Computed values

formula  symmetry  case  theory  remark  surface energy σ [J/m²]
Ge$_{3}$Ti$_{4}$W(101)  I4/mcm  t$_{film}$ = 9.0 Å  PET-OMAD-S (machine-learned potential)  -  1.98
Ta2NbO6  P42/mnm  (001) surface, 13.0 Å film  LDA  doubtful: it includes the strain energy of another functional's geometry  2.17
AgAuIn(110)  I4mm  t$_{film}$ = 15.2 Å  MACE-MPA-0 (machine-learned potential)  -  0.42
AgMg$_{4}$Y(001)  Pmma  t$_{film}$ = 22.9 Å  PBEsol  -  1.02